Si: silicon with 3 Au added and 1 Si removed, in charge state −1, structure dd8cf4 / DFT-r2SCAN / energy relative to the initial configuration: -1.13 eV
−1%-strained YY[Co(CN)6]2 / PBE-D3 / bulk modulus B: 29.1 GPa / H2 binding strength: 12.3 kJ mol⁻¹ / maximum cavity diameter: 4.12 Å
cesium nickel arsenide (CsNi2As2) in I4/mmm, (001)-oriented surface, alternative slab cut, spin polarization off / DFT-r2SCAN / surface energy: 0.58 J/m²
Th2Ir in P6/mmm, (21-30) surface, another cut / r2SCAN+rVV10 (remark: perhaps lowered by a distortion) / surface energy: 1.09 J/m²
CsBa2PtAu2 in Cmcm, (010) surface / DFT-PBE / surface energy: 0.04 J/m²
Na3Pd8Pb5 intermetallic in Pm-3m / r2SCAN+rVV10 / formation energy from the elements: -0.23 eV per atom
La3Ta2N6 in I4/mmm, (105) surface / DFT-r2SCAN / surface energy: 1.67 J/m²
BaIr2Sn2 in I4/mmm / DFT-r2SCAN / net spin moment: 0.00 μB per atom
4H-SiC, doped with 10^17.8 cm⁻³ Al, grown at 1200 °C with anion share 1 / r2SCAN / log₁₀ of the free-hole density nh in cm⁻³: 17.31 / supersaturation Δμ: -0.874 eV
zirconium niobium carbide (Zr6Nb2C7) in Fm-3m / DFT-r2SCAN / net spin moment: 0.00 μB per atom
magnesium platinum fluoride (MgPtF6) in R-3 / DFT-r2SCAN / net spin moment: 0.00 μB per atom
DyNiAl intermetallic in P-62m / DFT-r2SCAN (remark: 4f levels left out) / theoretical electronic band gap: 0.00 eV
marcasite-type iron diselenide (101) surface in Pnnm, spin-restricted / r2SCAN+rVV10 / IP: 4.99 eV
α-molybdenum digermanide (001) surface / DFT-r2SCAN / work function: 4.73 eV
CaNd2Pd2 intermetallic in P4/mbm / DFT-r2SCAN / mass density: 6.93 g/cm³ / decomposition energy (negative if stable): 18 meV atom⁻¹ / N(EF): 0.83 per eV per atom
CN adsorbed on the Si-terminated 3C-SiC(111) surface at a strain of +1% / DFT-PBEsol / E_grafting: 0.302 eV per site